Calculated properties

r2SCAN+rVV10 gives Bi2MgTe3I2 in P-3m1 an energy of formation of -0.61 eV/atom.
r2SCAN+rVV10 predicts that SrPd2Bi2 in P4/nmm has an energy of formation of -0.63 eV/atom.
r2SCAN predicts that YSiH in I4₁/amd, No. 141 has a net moment of 0.00 μB/atom.
AMSET (r2SCAN's bands fitted to HSE06's, with spin-orbit coupling) predicts that CuSiPS in Pca2₁, No. 29 (temperature: 300, bands: hse06, carriers: holes, doping: 19) has a mobility of holes at 300 K by AMSET along the second-best axis of 154 cm²/(V s), a share of polar phonons in the pure crystal's scattering of holes at 300 K of 88 %, a rate at which polar phonons scatter holes in the pure crystal at 300 K of 9.0 per ps and a Seebeck coefficient with 10¹⁹ holes per cm³ at 300 K by AMSET of 311 μV/K.
As measured, BaO (Fm-3m) has a smallest direct gap of 3.98 eV (NaCl type, single crystal, 2 K, direct gap at X point). HSE06 predicts that NaCl-type BaO has a computed least direct gap of 3.27 eV.
isotropic Eliashberg theory in r2SCAN gives Ti₂ZnAl in P4/mmm, No. 123 a superconducting temperature by isotropic Eliashberg theory in r2SCAN of 0.3 K.
r2SCAN predicts that LaMgZn in P-62m has a net moment of 0.00 μB/atom.
r2SCAN gives NaLi₂Cu₃N₂ in C2, No. 5 a net moment of 0.00 μB/atom.
r2SCAN predicts that BaGa₄B₅ in P4/mmm, No. 123 has a volume of 14.2 Å³/atom.
BSE on r2SCAN predicts that NO3Br in P21/m has a linear dichroism of the N K edge of 21.384 Mb and a depth of the N K edge's first peak under the conduction band by the Bethe-Salpeter equation of 6.2 eV.
r2SCAN gives YSiB in Pmmm, No. 47 a volume of 15.2 Å³/atom.
r2SCAN predicts that HfNiSb in F-43m, No. 216 has a density of 10.64 g/cm³, a cohesive energy of 5.09 eV/atom and a states at Fermi level of 0.488 per eV per atom.
r2SCAN predicts that Zr₃NbN₄ in R-3m, No. 166 has an energy of formation of -1.73 eV/atom.
PBE predicts that LaIrB in P21/c has a net moment of 0.00 μB/atom.
PBEsol gives SrPaN₂ in P6₃/mmc, No. 194 a volume of 16.4 Å³/atom.
r2SCAN+rVV10 gives SrSb₄ in Im-3m, No. 229 a computed band gap of 0.00 eV.
r2SCAN+rVV10, an upper bound gives CaSn₂F₆ in P1, No. 1 a depth of the polar well of -4.3 meV per atom.
r2SCAN predicts that Ag₄(PO₄)I in P2₁/m, No. 11 has a density-of-states mass of the electrons of 0.32 mₑ, an electron mass in the lightest direction of 0.29 mₑ, an electron mass in the heaviest direction of 0.37 mₑ, an electrons' distance to the next band at their edge of 1.68 eV, a density-of-states mass of the holes of 2.17 mₑ and a hole mass in the lightest direction of 0.63 mₑ.
r2SCAN predicts that PaSi₃ in Pm-3m, No. 221 has a volume of 17.2 Å³/atom.
r2SCAN gives Pr2Ti2O5S2 in I4/mmm a density of 4.95 g/cm³ and an energy above competing phases of -16 meV/atom.
r2SCAN+rVV10 predicts that Sb₂SiS₃F₄ in R3, No. 146 has a density of 3.48 g/cm³ and a cohesive energy of 4.09 eV/atom.
r2SCAN, from the optical spectrum gives Ti7Fe16AlSi8 in Fm-3m a plasma energy of the free electrons of 1.62 eV.
r2SCAN, of the electrons alone, at long wavelengths gives K2(NO3)(N3) in Amm2 a refractive index of 1.517 and a birefringence of 0.302.
HSE06 predicts that CuZnGeSi₂As₅ in P1, No. 1 has a computed least direct gap of 1.16 eV, a density of 4.89 g/cm³ and an energy above competing phases of 9 meV/atom.